DFT-LDA gives CaPtAs (11-20) in P-6m2 (slab thickness = 6.3 Å) a density of states within about 0.2 eV of the Fermi level of 0.343 states/eV per atom.

r2SCAN meta-GGA gives Sn4SbP2 (10-11) in R-3m (slab thickness = 10.5 Å) a density of states within about 0.2 eV of the Fermi level of 0.366 states/eV per atom.

r²SCAN+rVV10 predicts that La3NiSi3 (010) in Imm2 (slab thickness = 8.7 Å) has a density of states within about 0.2 eV of the Fermi level of 0.949 states/eV per atom.

PBEsol+SOC gives HfFeRhAl (110) in F-43m (slab thickness = 4.3 Å) a density of states within about 0.2 eV of the Fermi level of 0.970 states/eV per atom, a largest spin moment on one atom of 1.300 μB and a largest orbital moment on one atom, in size of 0.058 μB.

r2SCAN meta-GGA gives Pt8Sn in I4/mmm a density of states within about 0.2 eV of the Fermi level of 0.941 states/eV per atom.

SCAN+rVV10 gives a (010) film of HfIn2 (about 14 Å thick, with Sn for the outermost In) a density of states within about 0.2 eV of the Fermi level of 0.432 states/eV per atom.

DFT (PBEsol) predicts that CaPb (110) in P4/mmm (slab thickness = 15.1 Å) has a density of states within about 0.2 eV of the Fermi level of 0.537 states/eV per atom.

r²SCAN+D3(BJ)-ATM predicts that TiNiSi-type YPdAl (001) (slab thickness = 11.5 Å) has a density of states within about 0.2 eV of the Fermi level of 0.648 states/eV per atom.

DFT (PBEsol) predicts that Au3O4 (010) in P21/c (slab thickness = 13.6 Å) has a density of states within about 0.2 eV of the Fermi level of 0.610 states/eV per atom.

DFT (PBEsol) gives Mn2Fe5 (010) in P-1 (slab thickness = 10.6 Å) a density of states within about 0.2 eV of the Fermi level of 1.216 states/eV per atom, a spin polarisation near the Fermi level of 29.66 % and a largest spin moment on one atom of 3.261 μB.

r2SCAN meta-GGA predicts that the (110) surface of Co3Ga2Al in P4/mmm (8.0 Å film) has a density of states within about 0.2 eV of the Fermi level of 0.643 states/eV per atom.

r²SCAN+SOC gives TaPt8 in I4/mmm a density of states within about 0.2 eV of the Fermi level of 0.823 states/eV per atom.

BEEF-vdW predicts that the (110) surface of Rh4PtAl5 in P4/mmm (6.2 Å film) has a density of states within about 0.2 eV of the Fermi level of 0.467 states/eV per atom.

r2SCAN meta-GGA gives MnBSi (010) in P21/m (slab thickness = 4.3 Å) (remark: doubtful) a density of states within about 0.2 eV of the Fermi level of 0.397 states/eV per atom, a spin polarisation near the Fermi level of -50.25 % and a largest spin moment on one atom of 2.973 μB.

HSE06 hybrid DFT gives Nb2B3 in Cmcm a density of states within about 0.2 eV of the Fermi level of 0.233 states/eV per atom.

r2SCAN meta-GGA gives Ni2Cu (001) in C2/c (slab thickness = 8.1 Å) a density of states within about 0.2 eV of the Fermi level of 1.056 states/eV per atom, a spin polarisation near the Fermi level of -69.14 % and a largest spin moment on one atom of 0.808 μB.

DFT (PBEsol) predicts that ScMn2Ga4 (101) in I4/mmm (slab thickness = 4.0 Å) has a density of states within about 0.2 eV of the Fermi level of 1.138 states/eV per atom, a spin polarisation near the Fermi level of -27.40 % and a largest spin moment on one atom of 3.335 μB.

r2SCAN meta-GGA gives a (10-10)-oriented film of Zr3Ir2PdAl3 (around 12 Å in thickness, indices relative to the ordered structure's axes, outermost Zr exchanged for Ti) a density of states within about 0.2 eV of the Fermi level of 0.588 states/eV per atom.

HSE06 hybrid DFT gives half-Heusler HfRuSb (110) (slab thickness = 13.2 Å) a density of states within about 0.2 eV of the Fermi level of 0.650 states/eV per atom.

r2SCAN meta-GGA gives BaCaZn (101) in P4/nmm (slab thickness = 11.1 Å) (remark: doubtful) a density of states within about 0.2 eV of the Fermi level of 1.117 states/eV per atom.

HSE12s+SOC predicts that the (110) surface of Ca2LaY in P4mm (7.9 Å film) has a density of states within about 0.2 eV of the Fermi level of 1.040 states/eV per atom.

r2SCAN meta-GGA gives Eu2PBr in R-3m a density of states within about 0.2 eV of the Fermi level of 1.910 states/eV per atom, a mean Fermi velocity of 0.505 10⁵ m/s, a spin polarisation near the Fermi level of 96.78 % and a largest spin moment on one atom of 6.520 μB.

DFT-LDA predicts that MgZrNi2 in Amm2 has a density of states within about 0.2 eV of the Fermi level of 0.703 states/eV per atom and a mean Fermi velocity of 3.081 10⁵ m/s.

r2SCAN meta-GGA predicts that SrIr2In2 (100) in P4/nmm (slab thickness = 4.5 Å) has a density of states within about 0.2 eV of the Fermi level of 0.462 states/eV per atom.